Ta2SnO6(010) (#12), t_film = 3.8 Å / hybrid DFT (HSE06) / IP 6.31 eV
ThSe2Cl2 (#12), sheet, 3-layer-thick film / MGGAC / IP 6.39 eV
Fr2HCl (R-3m), (11-20) surface, 14.2 Å film / DFT (r2SCAN) / IP 3.55 eV
FePb2C6N6 (#147), sheet, 1-layer / r²SCAN+rVV10 / IP 4.75 eV